First-principles data

Within r2SCAN+rVV10, Ni2PTe2 (P63/mmc) is found to have a colour parameter L* of 79, an a* of 2, a CIE 1976 b* coordinate of 5 and a chroma (C*ab) of 5.

Pd6CuTe (C2/m) was studied in r2SCAN meta-GGA, where its colour parameter L* equals 83, its a* equals 0.00, its CIE 1976 b* coordinate equals 6 and its chroma (C*ab) equals 6.

LaRhAuSi2 (I-4m2) was studied in r2SCAN meta-GGA, where its colour parameter L* equals 73, its a* equals 0.00, its CIE 1976 b* coordinate equals 5 and its chroma (C*ab) equals 5.

Cu4Au3Ge (P4/mmm) was studied in r2SCAN meta-GGA, where its colour parameter L* equals 86, its a* equals 3, its CIE 1976 b* coordinate equals 9 and its chroma (C*ab) equals 10.

Zr2SiAs3 (P-4m2) was studied in r2SCAN meta-GGA, where its colour parameter L* equals 75, its a* equals -1, its CIE 1976 b* coordinate equals -2 and its chroma (C*ab) equals 2.

Sr2Zn5Sn3 (P4mm) was studied in r2SCAN meta-GGA, where its colour parameter L* equals 80, its a* equals -2, its CIE 1976 b* coordinate equals 1 and its chroma (C*ab) equals 2.

Ni2Ge (P21/m) was studied in r2SCAN meta-GGA, where its colour parameter L* equals 80, its a* equals 0.00, its CIE 1976 b* coordinate equals 7 and its chroma (C*ab) equals 7.

LaMgIn2 (Cmcm) was studied in r2SCAN meta-GGA, where its colour parameter L* equals 80, its a* equals 1, its CIE 1976 b* coordinate equals -3 and its chroma (C*ab) equals 3.